Simulation summary

Crystal & Symmetry & Case & Functional & Result \\
\hline
V$_4$GaGe & P4/mmm & - & r2SCAN & unit-cell edge length a 3.153 Å; lattice constant c 8.196 Å; calculated density 7.055 g/cm³; average distance from each atom to its closest neighbor 2.582 Å; shortest bond length from V to its first coordination sphere 2.548 Å; first-shell V bond distance (max.) 3.153 Å \\
CsHO & Cmc2$_1$ & +1.5% (001) biaxial strain & r2SCAN+D3(BJ) & E$_{strained}$ − E$_{unstrained}$ 0.856 meV/atom; mean in-plane stress (negative in compression) 0.487 GPa \\